DFT results

1. Cd2Zn2SeTe3 [Pmm2]: DFT-PBEsol computed energy band gap 0.6 eV
2. Ga2Al2As3Sb [P3m1]: HISS computed energy band gap 1.0 eV
3. Fe-Co-Sn compound FeCo2Sn [P4/mmm], -0.8% equibiaxial strain in (001): optPBE-vdW computed energy band gap 0.0 eV
4. strontium aluminum gallium selenide (Sr2Al3GaSe8) [Pm]: DFT-PBEsol computed energy band gap 2.5 eV
5. zirconium copper telluride (Zr6CuTe2) [P-62m]: DFT (LDA) computed energy band gap 0.0 eV
6. Ir-Ni compound Ir8Ni [I4/mmm], +2% equibiaxial strain in (110): DFT-PBEsol computed energy band gap 0.0 eV
7. Mn-Co compound Mn3Co4 [I4mm]: DFT-r2SCAN computed energy band gap 0.0 eV
8. zinc selenide (ZnSe) [I-43m]: DFT-HSE06 computed energy band gap 2.7 eV; vs observed: ZnSe (sphalerite, F-43m): band gap = 2.58 eV (at Γ)
9. Ni-Cu-Ag-In compound NiCu4Ag2In2 [C2/m], in the unit cell of AuCu4Ag2In2: DFT-r2SCAN computed energy band gap 0.0 eV
10. SC16 GaAs, [111] axis strained uniaxially by -4.5%: vdW-DF-cx computed energy band gap 0.0 eV; vs observed: unstrained GaAs (F-43m): band gap = 1.42 eV (298 K, direct)
11. Fe3GeO4 [I-42m], external pressure of 3 GPa: OFR2 (remark: not the ground state) computed energy band gap 0.0 eV
12. β-PbO: DFT (LDA) computed energy band gap 2.1 eV; vs observed: band gap = 2.8 eV (massicot (β), approximate value)
13. Sr-Cu-In compound SrCuIn3 [I4mm]: DFT-r2SCAN computed energy band gap 0.0 eV
14. PbCd4S3Se2 [C2/m]: DFT-HSE06 computed energy band gap 1.0 eV
15. Lu-Li compound LuLi4 [I4/m]: HSE03 computed energy band gap 0.0 eV
16. In4PAsSb2 [Aem2], at 1.5 GPa: r2SCANh computed energy band gap 0.6 eV
17. Ga2AlAs2P [P3m1]: DFT-HSE06 computed energy band gap 1.6 eV
18. rubidium indium gold hydride (Rb2InAuH6) [I4/mmm]: DFT-HSE06 computed energy band gap 0.0 eV
19. monoclinic ferrocene (C10H10Fe), external pressure of 4 GPa: r2SCAN+D3(BJ) computed energy band gap 3.1 eV
20. V3WSi2C6 [P3m1], P3m1 site ordering, fraction of unlike pairs = 33%: rMS-RPBEl computed energy band gap 0.0 eV
21. magnesium lead zinc telluride (Mg2PbZnTe4) [Cm], in the unit cell of Mg2CdZnTe4: MGGAC computed energy band gap 1.1 eV
22. U-Ag-Al compound UAgAl [P63/mmc]: DFT-PBEsol computed energy band gap 0.0 eV
23. Sr2Cu2Al [R-3m], +2.4% biaxial strain in the (0001) plane, other dimensions held: DFT-r2SCAN computed energy band gap 0.0 eV
24. C4H6I2N2Zn [Cmcm]: DD-PBE0+SOC computed energy band gap 6.5 eV